| Formula | Symmetry | System | Theory | Remark | Result |
|---|---|---|---|---|---|
| MgRh4Al3 | Cmmm | +1.5% biaxial strain in the (001) plane, other dimensions held | PET-OMAD-S (machine-learned potential) | - | ΔE vs. the undeformed cell 7.282 meV atom⁻¹; mean in-plane stress σ$_∥$ (positive = tensile) 5.609 GPa |
| Ag$_9$Cu$_3$Sn$_4$ | Pm, No. 6 | -4.5% (010) biaxial strain, out-of-plane dimension fixed | SevenNet-0 (machine-learned potential) | - | ΔE vs. the undeformed cell 47.51 meV atom⁻¹; mean in-plane stress σ$_∥$ (positive = tensile) -11.00 GPa |
| Ni$_2$Pd$_4$Ge$_3$ | Amm2, No. 38 | biaxially strained by -1% in the (001) plane | MACE-MPA-0 (machine-learned potential) | - | ΔE vs. the undeformed cell 0.950 meV atom⁻¹; mean in-plane stress σ$_∥$ (positive = tensile) -1.004 GPa |
| MoCo$_4$Al$_5$ | P4/mmm, No. 123 | +2.4% (001) biaxial strain, out-of-plane dimension fixed | PET-OMat-S (machine-learned potential) | - | ΔE vs. the undeformed cell 16.40 meV atom⁻¹; mean in-plane stress σ$_∥$ (positive = tensile) 8.303 GPa |
| Zr$_3$InN | Pm$\bar{3}$m, No. 221 | ε_[001] = -1%, uniaxial | PBEsol | doubtful | ΔE vs. the undeformed cell -0.373 meV atom⁻¹ |
| Ba2BiSbO6 | R-3 | -0.5% biaxial strain in the (0001) plane | PET-MAD-S 1.6 (machine-learned potential) | - | ΔE vs. the undeformed cell 0.532 meV atom⁻¹; mean in-plane stress σ$_∥$ (positive = tensile) -1.076 GPa |
| ScIn$_3$S$_6$ | R$\bar{3}$, No. 148 | biaxially strained by +1% in the (10$\bar{1}$0) plane | PBEsol | - | ΔE vs. the undeformed cell 1.464 meV atom⁻¹; mean in-plane stress σ$_∥$ (positive = tensile) 1.143 GPa |
| aluminum niobate (AlNbO$_4$) | P2$_1$2$_1$2, No. 18 | biaxially strained by +1% in the (100) plane | PBEsol | - | ΔE vs. the undeformed cell 1.963 meV atom⁻¹; mean in-plane stress σ$_∥$ (positive = tensile) 3.363 GPa |
| GaAlBi$_2$ | Pmm2, No. 25 | biaxially strained by -3% in the (001) plane | BEEF-vdW | doubtful | ΔE vs. the undeformed cell 11.09 meV atom⁻¹ |
| L12 trinickel aluminide | - | +1.6% [111] uniaxial strain, lateral dimensions fixed | EAM (force field) | - | ΔE vs. the undeformed cell 3.133 meV atom⁻¹; longitudinal stress in uniaxial tension (+) or compression (−) 5.617 GPa |
| Pb$_3$SnSe$_3$Te | Amm2, No. 38 | biaxially strained by -2% in the (001) plane | PET-MAD-S 1.6 (machine-learned potential) | - | ΔE vs. the undeformed cell 6.135 meV atom⁻¹; mean in-plane stress σ$_∥$ (positive = tensile) -1.652 GPa |
| Ca$_2$V$_3$O$_8$ | C2/m, No. 12 | biaxially strained by +0.75% in the (001) plane | SevenNet-l3i5 (machine-learned potential) | - | ΔE vs. the undeformed cell 0.649 meV atom⁻¹; mean in-plane stress σ$_∥$ (positive = tensile) 1.104 GPa |
| gold(III) chloride (AuCl$_3$) | P2$_1$/c, No. 14 | ε_[100] = -0.5%, uniaxial | rev-vdW-DF2 | - | ΔE vs. the undeformed cell 0.041 meV atom⁻¹; longitudinal stress in uniaxial tension (+) or compression (−) -0.077 GPa |
| Ti$_3$CoPd$_2$Ge$_3$ | Amm2, No. 38 | biaxially strained by +0.5% in the (001) plane | PET-OMat-S (machine-learned potential) | - | ΔE vs. the undeformed cell 0.519 meV atom⁻¹; mean in-plane stress σ$_∥$ (positive = tensile) 1.111 GPa |
| Ca$_2$Ga$_2$O$_5$ | Ima2, No. 46 | ε_[010] = +1.2%, uniaxial | PET-OMAD-S (machine-learned potential) | - | ΔE vs. the undeformed cell 0.924 meV atom⁻¹; longitudinal stress in uniaxial tension (+) or compression (−) 2.050 GPa |
| HgAsSb | P3m1, No. 156 | biaxially strained by -1% in the (0001) plane | mBEEF | doubtful | ΔE vs. the undeformed cell 1.416 meV atom⁻¹ |
| CrCoPt$_6$ | P4mm, No. 99 | biaxially strained by -2% in the (001) plane | PBEsol | doubtful | ΔE vs. the undeformed cell 14.23 meV atom⁻¹ |
| Ta$_2$Nb$_2$SiC$_2$ | R3m, No. 160 | biaxially strained by -1.2% in the (0001) plane | r2SCAN | doubtful | ΔE vs. the undeformed cell 4.433 meV atom⁻¹ |
| B2 PdAl | - | biaxially strained by +1.6% in the (001) plane | HSE06 | doubtful: the k-mesh, or the interpolation on it, may be too coarse | ΔE vs. the undeformed cell 5.137 meV atom⁻¹; mean in-plane stress σ$_∥$ (positive = tensile) 3.388 GPa |
| TiSOCl$_6$ | P$\bar{1}$, No. 2 | biaxially strained by -3% in the (001) plane | r²SCAN+D3(BJ) | - | ΔE vs. the undeformed cell 3.226 meV atom⁻¹; mean in-plane stress σ$_∥$ (positive = tensile) -0.635 GPa |
| carbon diselenide (CSe$_2$) | P4$_2$/mnm, No. 136 | shear strain of +2.25% between the [110] and [001] directions | rVV10 | - | ΔE vs. the undeformed cell 0.149 meV atom⁻¹; tangential stress 0.073 GPa |
| Pt$_3$Cu$_4$ | R3m, No. 160 | biaxially strained by +1.5% in the (10$\bar{1}$0) plane | EAM (force field) | - | ΔE vs. the undeformed cell 3.602 meV atom⁻¹; mean in-plane stress σ$_∥$ (positive = tensile) 2.905 GPa |
| Fe3CoPt2Ni2 | Pmmm | +1.5% uniaxial strain along [100] | MACE-MPA-0 (machine-learned potential) | - | ΔE vs. the undeformed cell 1.386 meV atom⁻¹; longitudinal stress in uniaxial tension (+) or compression (−) 2.334 GPa |
| Mg3Cd2ZnTe6 | P-4m2 | +1% uniaxial strain along [001] | PBEsol | - | ΔE vs. the undeformed cell 0.239 meV atom⁻¹; longitudinal stress in uniaxial tension (+) or compression (−) 0.255 GPa |